Computed values

step H₂O* + F* → HF* + OH* on Mo(110) with a preadsorbed F coverage of 10.7 nm⁻², 1.12 nm² cell
functional: rev-vdW-DF2
remark: this method missed its lab check on clean surfaces' barriers; an adsorbed state may be short-lived; the layer has a lower arrangement that the search missed; the layer rearranges into a higher form than its reference, and a lower one may exist
reverse activation energy relative to the separately adsorbed products: 0.53 eV

amorphous InGaZnO4 (cooled at 3 K/ps), O atom (bonded to 2 In, 1 Ga and 1 Zn; 2.81 Å from the defect) at interstitial H (charge -1; as H on metal; nearest metals Zn at 1.6 Å, Zn at 1.9 Å, In at 2.5 Å, Zn at 2.7 Å and In at 2.8 Å)
functional: r2SCAN
remark: such values missed their lab check; a learned potential made the glass; usually not the lowest form at this charge; includes a lasting rearrangement of the glass; the sign means little, as η is near 1
¹⁷O QCC (C_Q): 1.69 MHz
η_Q: 0.94

C vacancy near the interface of SiO2 on 4H-SiC(11-20), 0.8 Å into the 4H-SiC from interface 2, at a site bonded to 1 O + 3 Si
functional: HISS
remark: one site in one model; the defect moves or rebonds away from this site; includes a wider rearrangement of the stack; the same calculation in HSE06 missed its lab check
Fermi level above the 4H-SiC VBM at which charge states +2 and 0 have equal formation energy: 2.56 eV

surface reaction CCO_ads → C2_ads + O_ads on Rh(111) with 7.9 × 10¹⁴ cm⁻² of preadsorbed O, 1.01 nm² cell
functional: optB88-vdW//rev-vdW-DF2
remark: the same calculation in rev-vdW-DF2 missed its lab check on clean surfaces' barriers; the layer rearranges into a higher form than its reference, and a lower one may exist; the search may have missed a lower arrangement of the layer
forward activation barrier from the adsorbed reactant: 3.66 eV
reverse activation energy relative to the separately adsorbed products: 0.78 eV
transition-state destabilization relative to the clean surface, both energies referenced to the gas (positive = less stable): 2.00 eV

otherwise H-covered Si(111), reaction CH3* + H* → CH4(g) (recombinative desorption) at two neighbouring top atoms (Si-CH3 and Ge-H), 1.15 nm² cell
functional: r2SCAN+rVV10
d(C–H) at the TS (bond formed): 1.36 angstrom
TS bond length of the Si–C bond that is cleaved: 2.12 angstrom
TS bond length of the Ge–H bond that is cleaved: 1.99 angstrom
lower bound on the imaginary mode frequency at the first-order saddle point: 1202 cm⁻¹

Co (0001), bare, reaction Hf(NMe2)4 → C8H23HfN4* + H* (by C-H scission; Hf(NMe2)4 = tetrakis(dimethylamido)hafnium) at a full inhibitor layer of acetic acid (bound by AcOH → C2H3O2* + ½ H2; 6.8 per nm²), less one molecule per cell,, 1.47 nm² cell, gas at 10 Pa
functional: transition-state theory on optB88-vdW//r2SCAN+rVV10
remark: not checked against measurements; an unconfirmed saddle; with estimated vibrations
activation energy of the reaction from the adsorbed state, from the local Arrhenius slope at 250 °C: 1.49 eV
base-10 logarithm of the unimolecular rate constant from the adsorbed state in s⁻¹ at 250 °C: -4.5
base-10 logarithm of the reactive sticking coefficient, 250 °C: -15.1

polar orthorhombic HfO₂ (space group 29) with a cation-site Ce fraction of 6.25%, (001) film at -2% biaxial strain, one quasi-random Hf30Ce2O64 cell
functional: r2SCAN+rVV10
remark: not checked against measurements
cell parameter a: 5.147 angstrom
b-axis lattice parameter: 4.945 angstrom
c: 5.143 angstrom

uncovered W(110) surface, etch step SF6(g) → 3 F (each on 1 W) + SF3 (near the surface, with no covalent bond to it), where the SF3 is held as a cation (SF6 breaking its S-F bond), 1.13 nm² cell
functional: transition-state theory on RPBE//r2SCAN+rVV10
remark: not checked against measurements
log10 of the rate in s⁻¹ at which a free site reacts over the barrier with the gas at 1 Torr, 250 °C: -1.4
log10 of the rate in s⁻¹ at which a free site reacts over the barrier with the gas at 1 Torr, 600 °C: 0.8

β-Si₃N₄, Hᵢ-Ge_Si pair, charge +1
functional: r2SCAN
Bader charge of one N atom 1.1 Å from the defect center: -1.95 e
Bader charge of one N atom 1.9 Å from the defect center: -2.09 e
Bader charge of one N atom 2.3 Å from the defect center: -2.10 e
Bader charge of one N atom 2.4 Å from the defect center: -2.29 e
mean QTAIM charge q(Si) of 3 atoms 2.5 Å from the centre of the defect: 3.10 e
Bader charge of one N atom 2.7 Å from the defect center: -2.08 e

HfO₂ (amorphous), reaction Hf-O + H2 → Hf-H + H-O of one molecule with one Hf-O bond, at one 2.35 Å bond picked for a low transition state, with the attacked Hf bonded to 6 O, and the leaving O to 3 Hf at angles of 101° and 139° to the bond, with the molecule beside it, before it reacts
functional: r2SCAN+rVV10
remark: a learned potential made the glass
Hf(attacked)–O(leaving) distance: 2.42 angstrom
interatomic distance from the attacked Hf center to the attacking H of the reacting molecule: 2.54 angstrom
internuclear distance r between the attacking and transferred H atoms of the molecule: 0.75 angstrom
separation between the departing oxygen and the hydrogen being transferred: 2.21 angstrom

Si-I, V_Si-Zn_Si pair, charge 0, atom: Zn with 6 Si at 2.75 Å, part of the defect
functional: r2SCAN ΔSCF
remark: such values missed their lab check, which had only other elements; one k-point can split like atoms by about 0.3 eV
initial-state component of the Zn 2p XPS chemical shift, referenced to zinc substituting for silicon in the -2 charge state: 1.10 eV

Σ5 (430)/(100)[001] asymmetric tilt grain boundary in CsCl-type NiAl
functional: r2SCAN
nearest-neighbour Al–Al spacing (minimum): 2.54 angstrom
minimum Al-Ni internuclear distance: 2.34 angstrom
nearest-neighbour Ni–Ni spacing (minimum): 2.39 angstrom